With r²SCAN, we obtain for tetragonal NpCoGa5 [P4/mmm] a mass per unit volume of 8.91 g cm⁻³, an E_hull (compound itself excluded from the hull) of -27 meV/atom, a cohesion energy of 3.72 eV atom⁻¹ and a N(E_F) of 0.41 per eV per atom.
Calculations on orthorhombic Ni4SiP [Pnma] with r²SCAN yield a mass per unit volume of 7.40 g cm⁻³, an E_hull (compound itself excluded from the hull) of 23 meV/atom, a cohesion energy of 4.95 eV atom⁻¹ and a N(E_F) of 0.35 per eV per atom.
With r2SCAN+rVV10, we obtain for trigonal La3N2 [P-3m1] a mass per unit volume of 6.42 g cm⁻³, an E_hull (compound itself excluded from the hull) of 3 meV/atom, a cohesion energy of 5.75 eV atom⁻¹ and a N(E_F) of 0.47 per eV per atom.
With r²SCAN, we obtain for cubic V6RuGa [Pm-3] a mass per unit volume of 7.42 g cm⁻³, an E_hull (compound itself excluded from the hull) of 26 meV/atom, a cohesion energy of 4.93 eV atom⁻¹ and a N(E_F) of 0.83 per eV per atom.
With r²SCAN, we obtain for ThTc2Si2 [I4/mmm] a mass per unit volume of 9.04 g cm⁻³, an E_hull (compound itself excluded from the hull) of -1 meV/atom, a cohesion energy of 6.25 eV atom⁻¹ and a N(E_F) of 0.89 per eV per atom.
With r²SCAN, we obtain for hexagonal Ti3SnN2 [P6_3/mmc] a mass per unit volume of 6.38 g cm⁻³, an E_hull (compound itself excluded from the hull) of 34 meV/atom, a cohesion energy of 5.87 eV atom⁻¹ and a N(E_F) of 0.57 per eV per atom.
Calculations on orthorhombic Mn2FeGa3 [Cmce] with r²SCAN yield a mass per unit volume of 7.58 g cm⁻³, an E_hull (compound itself excluded from the hull) of 6 meV/atom, a cohesion energy of 3.47 eV atom⁻¹ and a N(E_F) of 0.28 per eV per atom.
With r2SCAN+rVV10, we obtain for orthorhombic PbDy2Te4 [Pnma] a mass per unit volume of 7.32 g cm⁻³ and an E_hull (compound itself excluded from the hull) of 36 meV/atom.
Calculations on hexagonal BaInSn [P6_3/mmc] with r²SCAN yield a mass per unit volume of 5.86 g cm⁻³, an E_hull (compound itself excluded from the hull) of -26 meV/atom, a cohesion energy of 3.25 eV atom⁻¹ and a N(E_F) of 0.21 per eV per atom.
Calculations on monoclinic LiPH2S2 [C2/m] with r2SCAN+D4 yield a mass per unit volume of 1.74 g cm⁻³ and an E_hull (compound itself excluded from the hull) of 22 meV/atom.
With r²SCAN, we obtain for tetragonal LaCu4Zn8 [I4/mmm] a mass per unit volume of 7.90 g cm⁻³, an E_hull (compound itself excluded from the hull) of 47 meV/atom, a cohesion energy of 2.61 eV atom⁻¹ and a N(E_F) of 0.43 per eV per atom.
Calculations on cubic Ti6PtBi [Pm-3] with r²SCAN yield a mass per unit volume of 8.41 g cm⁻³, an E_hull (compound itself excluded from the hull) of 22 meV/atom, a cohesion energy of 4.93 eV atom⁻¹ and a N(E_F) of 0.69 per eV per atom.
With r2SCAN+rVV10, we obtain for trigonal HgGeTe [P3m1] a mass per unit volume of 8.21 g cm⁻³, an E_hull (compound itself excluded from the hull) of 131 meV/atom, a cohesion energy of 2.41 eV atom⁻¹ and a N(E_F) of 0.21 per eV per atom.
Calculations on Nb4VSe8 [P63/mmc] with r²SCAN yield a mass per unit volume of 6.49 g cm⁻³, an E_hull (compound itself excluded from the hull) of -10 meV/atom, a cohesion energy of 4.99 eV atom⁻¹ and a N(E_F) of 0.40 per eV per atom.
Calculations on rhombohedral Zn4SeS3 [R3m] with r²SCAN yield a mass per unit volume of 4.46 g cm⁻³, an E_hull (compound itself excluded from the hull) of 10 meV/atom and a cohesion energy of 3.10 eV atom⁻¹.
With r²SCAN, we obtain for fcc Ni a mass per unit volume of 9.28 g cm⁻³, an E_hull (compound itself excluded from the hull) of -1 meV/atom, a cohesion energy of 4.63 eV atom⁻¹ and a N(E_F) of 1.17 per eV per atom. Experiment gives Ni (Fm-3m) a density of 8.9 g/cm³ (fcc, 298 K) and a cohesive energy of 4.44 eV per atom (extrapolated to 0 K).
Calculations on Hf3CS3 [P21/m] with r²SCAN yield a mass per unit volume of 8.64 g cm⁻³, an E_hull (compound itself excluded from the hull) of 12 meV/atom, a cohesion energy of 6.69 eV atom⁻¹ and a N(E_F) of 0.19 per eV per atom.
With r²SCAN, we obtain for pyrochlore Tb2Ti2O7 a mass per unit volume of 6.74 g cm⁻³ and an E_hull (compound itself excluded from the hull) of 16 meV/atom. In the lab, it shows a density of 6700 kg/m³, or 6.7 g/cm³.
With r²SCAN, we obtain for hexagonal Zr5Zn4 [P6_3/mcm] a mass per unit volume of 6.92 g cm⁻³, an E_hull (compound itself excluded from the hull) of 55 meV/atom, a cohesion energy of 4.05 eV atom⁻¹ and a N(E_F) of 0.68 per eV per atom.
With r2SCAN+rVV10, we obtain for tetragonal Hg2Au3In3Te8 [P-4] a mass per unit volume of 7.35 g cm⁻³, an E_hull (compound itself excluded from the hull) of 52 meV/atom, a cohesion energy of 2.78 eV atom⁻¹ and a N(E_F) of 0.00 per eV per atom.
Calculations on orthorhombic Ba2YGaTe5 [Cmc2_1] with r2SCAN+rVV10 yield a mass per unit volume of 5.58 g cm⁻³, an E_hull (compound itself excluded from the hull) of 0 meV/atom and a cohesion energy of 4.26 eV atom⁻¹.
Calculations on orthorhombic ZnBe2S3 [Cmc2_1] with r2SCAN+rVV10 yield a mass per unit volume of 3.13 g cm⁻³, an E_hull (compound itself excluded from the hull) of 12 meV/atom and a cohesion energy of 4.25 eV atom⁻¹.
Calculations on orthorhombic Mg3CuGa3 [Imm2] with r²SCAN yield a mass per unit volume of 4.62 g cm⁻³, an E_hull (compound itself excluded from the hull) of 42 meV/atom, a cohesion energy of 2.66 eV atom⁻¹ and a N(E_F) of 0.25 per eV per atom.
Calculations on rhombohedral SnSbTe3 [R-3] with r2SCAN+rVV10 yield a mass per unit volume of 5.95 g cm⁻³, an E_hull (compound itself excluded from the hull) of 58 meV/atom and a cohesion energy of 2.85 eV atom⁻¹.